{"compound": "spinel Ni3O4", "system": "shear strain of +2.4% between the [001] and [110] directions", "method": "DFT-PBEsol", "near-Fermi-level density of states (DOS, window half-width ≈ 0.4 eV) [states/eV per atom]": 0.632, "energy relative to the unstrained structure [meV per atom]": 1.083, "stress in shear [GPa]": 1.587}
{"compound": "ReMo2TiS8", "space_group": "Imm2", "method": "GFN1-xTB (tight binding)", "remark": "doubtful: it relaxed to a cell whose proportions differ from the given one's by over 8%", "near-Fermi-level density of states (DOS, window half-width ≈ 0.4 eV) [states/eV per atom]": 0.280, "arithmetic mean of the Voigt and Reuss shear moduli [GPa]": 19.74, "Hill Young's modulus EH [GPa]": 52.54, "Poisson's ratio (Hill)": 0.331}
{"compound": "CuGaO2", "space_group": "P3m1", "system": "+1% biaxial strain in the (0001) plane", "method": "PBE+D3(BJ)", "near-Fermi-level density of states (DOS, window half-width ≈ 0.4 eV) [states/eV per atom]": 0.394, "spin polarisation of the electronic states near the Fermi level [%]": -10.53, "maximum spin magnetic moment on a single atom [μ_B]": 0.160}
{"compound": "Ta10Ge3Si3", "space_group": "Fmm2", "method": "WC", "near-Fermi-level density of states (DOS, window half-width ≈ 0.4 eV) [states/eV per atom]": 0.375}
{"compound": "Cu2SSe", "space_group": "P3m1", "system": "under an applied pressure of 5 GPa", "method": "DFT-PBEsol", "near-Fermi-level density of states (DOS, window half-width ≈ 0.4 eV) [states/eV per atom]": 0.316}
{"compound": "Al3O4", "space_group": "Imma", "system": "at 3 GPa", "method": "DFT-PBE", "near-Fermi-level density of states (DOS, window half-width ≈ 0.4 eV) [states/eV per atom]": 0.176}
{"compound": "MgCd2Mn3Te6", "space_group": "P4/mmm", "system": "at 3 GPa", "method": "DFT-PBEsol", "near-Fermi-level density of states (DOS, window half-width ≈ 0.4 eV) [states/eV per atom]": 0.407, "spin polarisation of the electronic states near the Fermi level [%]": -12.65, "maximum spin magnetic moment on a single atom [μ_B]": 4.014}
{"compound": "Zr3CN2", "space_group": "C2/m", "system": "uniaxial [100] strain of +1%", "method": "DFT-PBE", "near-Fermi-level density of states (DOS, window half-width ≈ 0.4 eV) [states/eV per atom]": 0.297, "energy relative to the unstrained structure [meV per atom]": 1.438, "uniaxial normal stress (compression negative) [GPa]": 3.745}
{"compound": "GeBi2Ga2Te7", "space_group": "P-3m1", "system": "at the lattice parameters of GeBi2Sb2Te7", "method": "DFT-r2SCAN", "near-Fermi-level density of states (DOS, window half-width ≈ 0.4 eV) [states/eV per atom]": 0.289}
{"compound": "Al10WNb", "space_group": "P312", "system": "ε_biax = +1% in the (0001) plane", "method": "rVV10", "remark": "doubtful", "near-Fermi-level density of states (DOS, window half-width ≈ 0.4 eV) [states/eV per atom]": 0.299}
{"compound": "Al7NiPt2Ru4", "space_group": "P4mm", "system": "uniaxial [110] strain of -0.8%", "method": "DFT-PBEsol", "near-Fermi-level density of states (DOS, window half-width ≈ 0.4 eV) [states/eV per atom]": 0.447, "energy relative to the unstrained structure [meV per atom]": 0.802, "uniaxial normal stress (compression negative) [GPa]": -2.409}
{"compound": "Sn5Li13", "space_group": "P-3m1", "system": "under an applied pressure of 6 GPa", "method": "WC", "near-Fermi-level density of states (DOS, window half-width ≈ 0.4 eV) [states/eV per atom]": 0.171}
{"compound": "Te2SeO9", "space_group": "P-3m1", "system": "under an applied pressure of 16 GPa", "method": "PBE+D3(BJ)", "remark": "doubtful", "near-Fermi-level density of states (DOS, window half-width ≈ 0.4 eV) [states/eV per atom]": 0.234}
{"compound": "SbGaSe2Te", "space_group": "P3m1", "method": "PBEsol+D3(BJ)", "near-Fermi-level density of states (DOS, window half-width ≈ 0.4 eV) [states/eV per atom]": 0.281}
{"compound": "HfWS4", "space_group": "Pc", "method": "DFT-PBE", "near-Fermi-level density of states (DOS, window half-width ≈ 0.4 eV) [states/eV per atom]": 0.424}
{"compound": "Si2CGe", "space_group": "P3m1", "system": "ε_biax = +1% in the (0001) plane", "method": "GFN1-xTB (tight binding)", "near-Fermi-level density of states (DOS, window half-width ≈ 0.4 eV) [states/eV per atom]": 0.089}
{"compound": "W3TaSe6Te2", "space_group": "Pmm2", "method": "r2SCAN+rVV10", "remark": "doubtful", "near-Fermi-level density of states (DOS, window half-width ≈ 0.4 eV) [states/eV per atom]": 0.242}
{"compound": "cementite (Fe3C)", "space_group": "Pnma", "method": "RPBE", "near-Fermi-level density of states (DOS, window half-width ≈ 0.4 eV) [states/eV per atom]": 0.821, "spin polarisation of the electronic states near the Fermi level [%]": -25.66, "maximum spin magnetic moment on a single atom [μ_B]": 2.030}
{"compound": "V2S3Se", "space_group": "P-6m2", "system": "(0001) biaxial strain, ε∥ = +3%, ε⊥ = 0", "method": "DFT (LDA)", "near-Fermi-level density of states (DOS, window half-width ≈ 0.4 eV) [states/eV per atom]": 0.666, "spin polarisation of the electronic states near the Fermi level [%]": -11.69, "maximum spin magnetic moment on a single atom [μ_B]": 0.633}
{"compound": "Al3Ta3As8", "space_group": "P-6", "method": "r2SCAN+rVV10", "near-Fermi-level density of states (DOS, window half-width ≈ 0.4 eV) [states/eV per atom]": 0.318}
{"compound": "In4Cu7Pd", "space_group": "P-3m1", "system": "uniaxial [11-20] strain of -0.5%", "method": "DFT-r2SCAN", "near-Fermi-level density of states (DOS, window half-width ≈ 0.4 eV) [states/eV per atom]": 0.218}
{"compound": "VTiO4", "space_group": "I-4m2", "system": "initialized in the F222 phase", "method": "DFT-r2SCAN", "near-Fermi-level density of states (DOS, window half-width ≈ 0.4 eV) [states/eV per atom]": 0.419, "spin polarisation of the electronic states near the Fermi level [%]": 98.71, "maximum spin magnetic moment on a single atom [μ_B]": 0.832}
{"compound": "CoFe2O4", "space_group": "Fd-3m", "method": "DFT (LDA)", "near-Fermi-level density of states (DOS, window half-width ≈ 0.4 eV) [states/eV per atom]": 0.925, "spin polarisation of the electronic states near the Fermi level [%]": -87.73, "maximum spin magnetic moment on a single atom [μ_B]": 2.102}
{"compound": "Cr3SnO8", "space_group": "Pmmm", "method": "DFT (LDA)", "near-Fermi-level density of states (DOS, window half-width ≈ 0.4 eV) [states/eV per atom]": 0.373, "spin polarisation of the electronic states near the Fermi level [%]": 96.44, "maximum spin magnetic moment on a single atom [μ_B]": 2.075}
{"compound": "Al6Ni3Rh2Pt", "space_group": "Pmm2", "system": "ε_biax = +3% in the (100) plane", "method": "DFT-PBE", "near-Fermi-level density of states (DOS, window half-width ≈ 0.4 eV) [states/eV per atom]": 0.411}
{"compound": "V2W2S5Te3", "space_group": "Cm", "system": "ε_biax = +1.2% in the (100) plane", "method": "rev-vdW-DF2", "near-Fermi-level density of states (DOS, window half-width ≈ 0.4 eV) [states/eV per atom]": 0.437}
{"compound": "V4NbC3", "space_group": "P63/mmc", "system": "under an applied pressure of 5 GPa", "method": "DFT (LDA)", "near-Fermi-level density of states (DOS, window half-width ≈ 0.4 eV) [states/eV per atom]": 0.615}
{"compound": "Fe7Pt8Ni", "space_group": "Cmmm", "system": "-3% biaxial strain in the (001) plane", "method": "DFT (LDA)", "near-Fermi-level density of states (DOS, window half-width ≈ 0.4 eV) [states/eV per atom]": 1.066, "spin polarisation of the electronic states near the Fermi level [%]": -19.74, "maximum spin magnetic moment on a single atom [μ_B]": 2.729}
{"compound": "AgGaTe2", "space_group": "I4/mcm", "method": "DFT (LDA)", "near-Fermi-level density of states (DOS, window half-width ≈ 0.4 eV) [states/eV per atom]": 0.274}
{"compound": "Al6Co2RhRu3", "space_group": "Cm", "system": "ε_biax = -1.2% in the (001) plane", "method": "DFT-PBEsol", "remark": "doubtful", "near-Fermi-level density of states (DOS, window half-width ≈ 0.4 eV) [states/eV per atom]": 0.464}
{"compound": "Ni2Ge", "space_group": "Pnma", "system": "-2.25% biaxial strain in the (001) plane", "method": "WC", "near-Fermi-level density of states (DOS, window half-width ≈ 0.4 eV) [states/eV per atom]": 0.507}
{"compound": "MoTa5C3N3", "space_group": "Imm2", "method": "DFT-PBE", "near-Fermi-level density of states (DOS, window half-width ≈ 0.4 eV) [states/eV per atom]": 0.261}